DFT results

Crystal; Space group; System; Functional; Remark; Result
MnAl2; P4/mmm; -; r2SCAN; doubtful; "C44 66.67 GPa; isotropic Poisson ratio (VRH) 0.187; longitudinal wave velocity of the polycrystalline aggregate 7.072 km s⁻¹; transverse wave speed cT in a polycrystalline solid 4.389 km s⁻¹; elastic Debye temperature θD 568.5 K"
Pd7Ta6; R-3m, no. 166; constrained to the Ta6Ni7 lattice; PET-OMat-S (machine-learned potential); -; "C44 91.06 GPa; isotropic Poisson ratio (VRH) 0.365; longitudinal wave velocity of the polycrystalline aggregate 5.991 km s⁻¹; transverse wave speed cT in a polycrystalline solid 2.762 km s⁻¹; elastic Debye temperature θD 385.7 K"
Hf2ReRh; P4/mmm; on the lattice of Hf2MnRh; PET-OMat-S (machine-learned potential); -; "C44 95.60 GPa; isotropic Poisson ratio (VRH) 0.319; longitudinal wave velocity of the polycrystalline aggregate 4.823 km s⁻¹; transverse wave speed cT in a polycrystalline solid 2.485 km s⁻¹; elastic Debye temperature θD 325.7 K"
Sc4AsTe4; I4/m; -; MACE-MPA-0 (machine-learned potential); -; "C44 24.04 GPa; isotropic Poisson ratio (VRH) 0.223; longitudinal wave velocity of the polycrystalline aggregate 4.100 km s⁻¹; transverse wave speed cT in a polycrystalline solid 2.447 km s⁻¹; elastic Debye temperature θD 267.9 K"
Al2W5; R-3m; -; EAM (force field); -; "C44 83.30 GPa; isotropic Poisson ratio (VRH) 0.320; longitudinal wave velocity of the polycrystalline aggregate 5.004 km s⁻¹; transverse wave speed cT in a polycrystalline solid 2.574 km s⁻¹; elastic Debye temperature θD 337.2 K"
Ag3AlS4; I-42m, no. 121; -; MACE-MPA-0 (machine-learned potential); -; "C44 14.44 GPa; isotropic Poisson ratio (VRH) 0.433"
CaLaPd2Pb2; P-3m1; -; MACE-MPA-0 (machine-learned potential); -; "C44 22.52 GPa; isotropic Poisson ratio (VRH) 0.337; longitudinal wave velocity of the polycrystalline aggregate 2.960 km s⁻¹; transverse wave speed cT in a polycrystalline solid 1.467 km s⁻¹; elastic Debye temperature θD 167.7 K"
Hf7O16Zn2; R-3, no. 148; -; SevenNet-0 (machine-learned potential); -; "C44 83.23 GPa; isotropic Poisson ratio (VRH) 0.333; longitudinal wave velocity of the polycrystalline aggregate 5.500 km s⁻¹; transverse wave speed cT in a polycrystalline solid 2.752 km s⁻¹; elastic Debye temperature θD 401.3 K"
InB7P6As2; P3m1; -; MACE-MPA-0 (machine-learned potential); -; "C44 13.20 GPa; isotropic Poisson ratio (VRH) 0.299"
BeMnO2; I-42d, no. 122; -; r2SCAN; not the ground state; "C44 103.6 GPa; maximum atom-resolved spin moment 4.457 Bohr magnetons; isotropic Poisson ratio (VRH) 0.328; longitudinal wave velocity of the polycrystalline aggregate 7.758 km s⁻¹; transverse wave speed cT in a polycrystalline solid 3.929 km s⁻¹; elastic Debye temperature θD 617.0 K"
Pb2SSn2Te3; P4/mmm, no. 123; -; PET-OMAD-S (machine-learned potential); -; "C44 9.20 GPa; isotropic Poisson ratio (VRH) 0.293; longitudinal wave velocity of the polycrystalline aggregate 3.167 km s⁻¹; transverse wave speed cT in a polycrystalline solid 1.715 km s⁻¹; elastic Debye temperature θD 182.3 K"
CIn2Sr4; I4_1/amd, no. 141; -; MACE-MPA-0 (machine-learned potential); -; "C44 20.16 GPa; isotropic Poisson ratio (VRH) 0.208; longitudinal wave velocity of the polycrystalline aggregate 3.522 km s⁻¹; transverse wave speed cT in a polycrystalline solid 2.139 km s⁻¹; elastic Debye temperature θD 222.0 K"
CaRh2Sn7; I4/mmm, no. 139; -; MACE-MPA-0 (machine-learned potential); -; "C44 19.06 GPa; isotropic Poisson ratio (VRH) 0.331; longitudinal wave velocity of the polycrystalline aggregate 3.584 km s⁻¹; transverse wave speed cT in a polycrystalline solid 1.803 km s⁻¹; elastic Debye temperature θD 208.7 K"
Au2Ag3; R-3m; -; EAM (force field); -; "C44 27.30 GPa; isotropic Poisson ratio (VRH) 0.376; longitudinal wave velocity of the polycrystalline aggregate 3.428 km s⁻¹; transverse wave speed cT in a polycrystalline solid 1.529 km s⁻¹; elastic Debye temperature θD 200.4 K"
AlFe4Si2V; R-3m, no. 166; R-3m ordering, 50% unlike pairs; MACE-MPA-0 (machine-learned potential); -; "C44 120.5 GPa; largest normal-mode wavenumber at the simulation cell's Brillouin-zone center 373.2 cm-1; E − E(R-3m order, 100% unlike pairs) 10.10 meV/atom; isotropic Poisson ratio (VRH) 0.289; longitudinal wave velocity of the polycrystalline aggregate 7.959 km s⁻¹; transverse wave speed cT in a polycrystalline solid 4.336 km s⁻¹"
NiSe2Zr6; P-62m, no. 189; -; SevenNet-l3i5 (machine-learned potential); -; "C44 50.13 GPa; isotropic Poisson ratio (VRH) 0.323; longitudinal wave velocity of the polycrystalline aggregate 4.580 km s⁻¹; transverse wave speed cT in a polycrystalline solid 2.344 km s⁻¹; elastic Debye temperature θD 290.1 K"
In3V4W; P4/mmm, no. 123; -; MACE-MPA-0 (machine-learned potential); -; "C44 68.90 GPa; isotropic Poisson ratio (VRH) 0.317; longitudinal wave velocity of the polycrystalline aggregate 4.489 km s⁻¹; transverse wave speed cT in a polycrystalline solid 2.326 km s⁻¹; elastic Debye temperature θD 299.3 K"
AgIrNi2O6; R3, no. 146; -; SevenNet-0 (machine-learned potential); -; "C44 27.25 GPa; isotropic Poisson ratio (VRH) 0.369; longitudinal wave velocity of the polycrystalline aggregate 4.381 km s⁻¹; transverse wave speed cT in a polycrystalline solid 1.997 km s⁻¹; elastic Debye temperature θD 298.7 K"
GeN2V3; P6_3/mmc, no. 194; -; MACE-MPA-0 (machine-learned potential); -; "C44 68.65 GPa; isotropic Poisson ratio (VRH) 0.328; longitudinal wave velocity of the polycrystalline aggregate 5.485 km s⁻¹; transverse wave speed cT in a polycrystalline solid 2.777 km s⁻¹; elastic Debye temperature θD 425.7 K"
Ta5Mn3; P4/mmm; -; MACE-MPA-0 (machine-learned potential); -; "C44 102.2 GPa; isotropic Poisson ratio (VRH) 0.332; longitudinal wave velocity of the polycrystalline aggregate 5.196 km s⁻¹; transverse wave speed cT in a polycrystalline solid 2.608 km s⁻¹; elastic Debye temperature θD 350.5 K"
AlCdCoRh; F-43m, no. 216; -; r2SCAN; doubtful: the cells may be in different spin or electronic states, so their differences needn't come from the stated change; C44 79.40 GPa
As4SSc5; I4/mmm, no. 139; -; PET-OMat-S (machine-learned potential); -; "C44 39.63 GPa; isotropic Poisson ratio (VRH) 0.245; longitudinal wave velocity of the polycrystalline aggregate 5.857 km s⁻¹; transverse wave speed cT in a polycrystalline solid 3.405 km s⁻¹; elastic Debye temperature θD 413.5 K"
Mn8Sn; I4/mmm, no. 139; -; PET-OMat-S (machine-learned potential); -; "C44 122.5 GPa; isotropic Poisson ratio (VRH) 0.326; longitudinal wave velocity of the polycrystalline aggregate 5.903 km s⁻¹; transverse wave speed cT in a polycrystalline solid 3.003 km s⁻¹; elastic Debye temperature θD 439.0 K"
Al4Au3Co; P-3m1, no. 164; -; PET-OMat-S (machine-learned potential); -; "C44 44.76 GPa; isotropic Poisson ratio (VRH) 0.395"